Simulation summary

At the r2SCAN level, diffusion of interstitial Ti in hexagonal TaN (tantalum nitride) (P-62m) shows a net atomic charge of Ti from Bader analysis, lowest-energy state of 1.09 e, a magnetic moment of Ti in the lowest-energy state of 0 μB, a relaxation volume in the lowest-energy state of 14.7 Å3, a shortest Ti-N distance in the lowest-energy state of 2.22 Å and a shortest Ti-Ta distance in the lowest-energy state of 2.33 Å. According to r²SCAN on r²SCAN+rVV10 geometries, a surface Ti atom (bonded to 5 O, and to N of the adsorbate; 0.3 Å below the adsorbate-free surface's top heavy atom) beside the adsorbed product of the step Ta(NMe2)5 → Ta(NMe2)4* + NMe2* on clean anatase TiO2(101) surface (surface coverage 0.86 nm⁻²) (remark: the product may have lower forms; less sure, as electrons probably drifted into a level that the hole pulls down) has a Bader charge on Ti in the core-hole state, including the charge of the hole of 2.02 e. According to r2SCAN, a Ti atom (bonded to 5 N at 2.04 to 2.15 Å and 1 O at 2.23 Å; bonded to the added O; 2.3 Å into the electrode from the electrode's outer plane that the polarization points towards) at O on N's site (3.5 Å into the electrode from the electrode's outer plane that the polarization points towards) in a stack of TiN(111)/o-Hf0.5Zr0.5O2/TiN(111) capacitor with 5.6 excess O atoms/nm² (remark: one small model of the interface; the oxide has a head-to-head domain wall) has a ground-state Bader charge of Ti of 1.79 e. According to r²SCAN on r²SCAN+rVV10 geometries, a surface Ti atom (bonded to 5 N, and to Cl of the adsorbate; 0.1 Å below the adsorbate-free surface's top heavy atom; one of 2 alike) beside the adsorbed product of the step BCl3 → BCl2* + Cl* on clean (100) surface of TiN (surface coverage 0.86 nm⁻²) (remark: the product may have lower forms) has a ground-state Bader charge of Ti of 1.84 e and a Bader charge on Ti in the core-hole state, including the charge of the hole of 1.46 e. At the r2SCAN level, TiSi2 (P6222) (C40 structure) shows a Bader atomic charge on Ti, site with 10 Si neighbours of 1.23 e and a Bader charge of Si on the site with 5 Si and 5 Ti neighbors of -0.62 e. According to r2SCAN, Be incorporated on the Ga sublattice neighboring Ti incorporated on the Ga sublattice in monoclinic gallium oxide (charge 0, on the Ga site with 4 O at 1.84 to 1.87 Å and the Ga site with 6 O at 1.94 to 2.08 Å, atom: Ti with 6 O at 1.81 to 2.24 Å, part of the defect) has a ground-state Bader charge of Ti of 2.31 e.